Calculated properties

With PET-MAD-S 1.6 (machine-learned potential), we obtain for ZrPt2 [Immm] a V/N of 17.6 Å^3/atom. Calculations on Pt2Se3Te [P3m1, #156] (under uniaxial strain of +2% in the [1-100] direction, other dimensions fixed) with HISS yield an electronic DOS in a window of about ±0.2 eV centered on the Fermi energy of 0.128 states/eV per atom. With rVV10, we obtain for InSiS3 [P-31m, #162] a reciprocal of the direction-averaged inverse hole effective mass of 1.294 m_0, an isotropic shear modulus μ (Hill approximation) of 18.28 GPa, a polycrystalline Young's modulus (Hill) of 46.90 GPa, a C11 of 112.3 GPa and a C12 of 36.25 GPa. With DFT (r2SCAN), we obtain for Ca2Ga3Al [Cm, #8] an electronic DOS in a window of about ±0.2 eV centered on the Fermi energy of 0.291 states/eV per atom. With QSGW, we obtain for K2CaZrS4 [P2/m, #10] a computed energy gap of 3.07 eV. Calculations on Pt2S3Te [P3m1, #156] ((0001) in-plane biaxial strain of +3%, no out-of-plane cell relaxation) with SCAN (remark: doubtful: so small a gap may close between the k-points) yield a computed energy gap of 0.09 eV. Calculations on Zn2Cd3SSe4 [Imm2, #44] ((001) in-plane biaxial strain of +1.5%, no out-of-plane cell relaxation) with DFT-PBEsol (remark: without LO-TO splitting) yield a maximum zone-center phonon frequency (no LO-TO splitting) of 272 1/cm. Calculations on Mg3CdS3Se [Cm, #8] with AM05 yield an E_f of -1.11 eV atom⁻¹.